First-principles data

According to LDA, cubic Ag2O (Pn-3m) (-1.6% biaxial strain in the (001) plane) has a lowest optical phonon at the zone centre (negative if imaginary) of 29.88 cm⁻¹.

At the PET-OMat-S (machine-learned potential) level, NbW2PdSi5 (niobium tungsten palladium silicide) (Cm, No. 8) shows a lowest optical phonon at the zone centre (negative if imaginary) of 74.54 cm⁻¹.

At the EAM (force field) level, the Co-Pt-Ni compound CoPtNi6 (P4/mmm, No. 123) shows a lowest optical phonon at the zone centre (negative if imaginary) of 114.8 cm⁻¹.

According to PBE, HgZnSiS4 (I-4) has a lowest optical phonon at the zone centre (negative if imaginary) of 47.54 cm⁻¹ and a mean electronic relative permittivity of 6.200.

According to PBE, PbSnS2 (lead tin sulfide) (R-3m, No. 166) has a lowest optical phonon at the zone centre (negative if imaginary) of -29.53 cm⁻¹.

According to SevenNet-0 (machine-learned potential), Fe2CoNi (R-3m) has a lowest optical phonon at the zone centre (negative if imaginary) of 80.81 cm⁻¹.

According to PBEsol, the Ru-Cu-Al compound RuCuAl2 (P4/mmm, No. 123) (-1% biaxial strain parallel to (100)) has a lowest optical phonon at the zone centre (negative if imaginary) of 149.5 cm⁻¹.

At the PET-OMat-S (machine-learned potential) level, Ga2AlN3 (gallium aluminum nitride) (Imm2, No. 44) shows a lowest optical phonon at the zone centre (negative if imaginary) of 173.5 cm⁻¹.

According to PBE, Ti3AuC (titanium gold carbide) (Pm-3m, No. 221) has a lowest optical phonon at the zone centre (negative if imaginary) of 120.8 cm⁻¹.

According to PET-OMat-S (machine-learned potential), TlInPAs (Pmm2, No. 25) has a lowest optical phonon at the zone centre (negative if imaginary) of 42.18 cm⁻¹.

According to PBE, HgGa2S4 (mercury gallium sulfide) (P-42m, No. 111) has a lowest optical phonon at the zone centre (negative if imaginary) of 46.62 cm⁻¹.

At the PBEsol level, In2ScAlO6 (P-6m2) shows a lowest optical phonon at the zone centre (negative if imaginary) of 81.55 cm⁻¹.

According to MACE-MPA-0+D3(BJ) (machine-learned potential), a 2D sheet of MoSe2 (molybdenum selenide) (ε_biax = -0.5% in plane) has a lowest optical phonon at the zone centre (negative if imaginary) of 155.4 cm⁻¹.

According to PBEsol, Cr2Tl (I4/mmm) (+1% uniaxial strain along [001]) has a lowest optical phonon at the zone centre (negative if imaginary) of 122.4 cm⁻¹.

According to PBEsol, RbCuMgF4 (rubidium copper magnesium fluoride) (P4/mmm, No. 123) has a lowest optical phonon at the zone centre (negative if imaginary) of -56.60 cm⁻¹.

According to PBEsol, PbSiC2 (P3m1, No. 156) has a lowest optical phonon at the zone centre (negative if imaginary) of 51.63 cm⁻¹.

At the RPBE level, PtPdCl8 (Imm2) shows a lowest optical phonon at the zone centre (negative if imaginary) of 24.46 cm⁻¹.

At the MACE-MPA-0 (machine-learned potential) level, Ta2WTiO8 (Pm) (remark: doubtful: it relaxed to a cell whose proportions differ from the given one's by over 8%) shows a lowest optical phonon at the zone centre (negative if imaginary) of 57.28 cm⁻¹.

According to rigid-ion Morse (force field), ZrO2 (P42/nmc) (+2.4% biaxial strain in the (001) plane) (remark: doubtful) has a lowest optical phonon at the zone centre (negative if imaginary) of 378.6 cm⁻¹.

At the PBEsol level, ordered CsCl0.5Br0.5 (P4/mmm, No. 123) (+3% equibiaxial strain in (001), other strain components zero) shows a lowest optical phonon at the zone centre (negative if imaginary) of 27.15 cm⁻¹, a mean electronic relative permittivity of 2.966, a long-wavelength refractive index (mean over directions) of 1.722 and a birefringence (extraordinary less ordinary index) of -0.002.

At the r²SCAN+rVV10 level, anti-Ruddlesden–Popper Ca4As2O shows a lowest optical phonon at the zone centre (negative if imaginary) of 108.7 cm⁻¹.

According to r²SCAN+rVV10, ZnSnO2 (P4mm) (at 2 GPa) has a lowest optical phonon at the zone centre (negative if imaginary) of 156.8 cm⁻¹.

At the PET-OMAD-S+D3(BJ) (machine-learned potential) level, In2SeS (P21/m) shows a lowest optical phonon at the zone centre (negative if imaginary) of 31.56 cm⁻¹.

At the PET-OMAD-S (machine-learned potential) level, RbBC7 (Amm2, No. 38) shows a lowest optical phonon at the zone centre (negative if imaginary) of 58.75 cm⁻¹.

According to PBE+D3(BJ), ordered Mo0.5W0.5S2 (P-6m2, No. 187) (+0.5% biaxial strain parallel to (0001)) has a lowest optical phonon at the zone centre (negative if imaginary) of 32.30 cm⁻¹.

At the PBE level, Ge3S2Te (P-3m1, No. 164) shows a lowest optical phonon at the zone centre (negative if imaginary) of -125.5 cm⁻¹.

At the rVV10 level, SnPtS2Se2 (C2/m, No. 12) shows a lowest optical phonon at the zone centre (negative if imaginary) of 78.36 cm⁻¹.

According to PBE+D3, monoclinic InSe (remark: doubtful: it relaxed to a cell whose proportions differ from the given one's by over 8%) has a lowest optical phonon at the zone centre (negative if imaginary) of 55.98 cm⁻¹.

According to PBEsol, Zn2ScAl3O8 (R-3m) has a lowest optical phonon at the zone centre (negative if imaginary) of 166.4 cm⁻¹, a mean electronic relative permittivity of 3.791, a long-wavelength refractive index (mean over directions) of 1.947 and a birefringence (extraordinary less ordinary index) of 0.076.

At the PBEsol level, ordered Mg0.5Hg0.5S (P-4m2, No. 115) (-2.4% biaxial strain parallel to (001)) shows a lowest optical phonon at the zone centre (negative if imaginary) of 46.06 cm⁻¹.

According to PBEsol, gamma-CuBr (F-43m) (-0.8% uniaxial strain along [110]) has a lowest optical phonon at the zone centre (negative if imaginary) of 144.4 cm⁻¹.

At the PET-OMat-S (machine-learned potential) level, the Li-Pb compound Li2Pb (Fd-3m, No. 227) (in the unit cell of Ga2Pb) shows a lowest optical phonon at the zone centre (negative if imaginary) of 18.09 cm⁻¹.